DFT results

Crystal & Space group & Functional & Remark & net magnetic moment μ [μB per atom] \\
\hline
trigonal Gd$_6$O$_7$Se$_2$ & P$\bar{3}$m1 & DFT-PBE & - & 0.0 \\
tetragonal CsMn$_2$SbS & I4mm & DFT (r2SCAN) & - & 0.0 \\
rhombohedral Mn$_2$Fe$_5$O$_{12}$ & R3 & r²SCAN+U & - & 0.0 \\
Sc3Ru2Si3 & Cmcm & DFT (r2SCAN) & - & 0.0 \\
orthorhombic KTiNbO$_5$ & Pnma & DFT (r2SCAN) & - & 0.0 \\
orthorhombic Ni(CN)Cl & Cmce & DFT (r2SCAN) & - & 0.0 \\
MgFeGaTe4 & Pm & DFT (r2SCAN) & - & 0.0 \\
monoclinic CuGeO$_3$ & Cc & rev-vdW-DF2 & - & 0.0 \\
Na2SnO2 & C2/m & DFT-PBE & - & 0.0 \\
tetragonal CrMnPdPt & P4mm & DFT (r2SCAN) & - & 0.0 \\
tetragonal ThIrP & I4$_1$md & DFT (r2SCAN) & - & 0.0 \\
RaCrF6 & R-3m & r²SCAN+rVV10 & the magnetic order is undecided & 0.2 \\
trigonal CoSiF$_6$ & P312 & r²SCAN+U & - & 0.0 \\
rhombohedral CsBiSe$_2$ & R$\bar{3}$m & r²SCAN+rVV10 & - & 0.0 \\
monoclinic Na$_3$(BF$_4$)F$_2$ & C2/m & DFT (r2SCAN) & - & 0.0 \\
rhombohedral Mn$_2$CrNbO$_6$ & R3 & r²SCAN+U & - & 0.0 \\
tetragonal RbMn$_2$P$_2$H & I4mm & DFT (r2SCAN) & - & 0.0 \\
rhombohedral Li$_3$Sc$_3$Nb$_2$C$_4$ & R$\bar{3}$m & DFT (r2SCAN) & - & 0.1 \\
Li3AlF6 & P-31m & r²SCAN+U & - & 0.0 \\
cubic Tl$_3$NbS$_4$ & P$\bar{4}$3m & HSEsol & - & 0.0 \\
Rb2SnF6 & Fm-3m & r²SCAN+U & - & 0.0 \\
cubic Os$_2$ZrAl & Fm$\bar{3}$m & DFT-PBE & - & 0.0 \\
HfTe3 & P21/m & r²SCAN+rVV10 & - & 0.0 \\
tetragonal LiInTe$_2$ & P$\bar{4}$m2 & DFT-PBE & - & 0.0 \\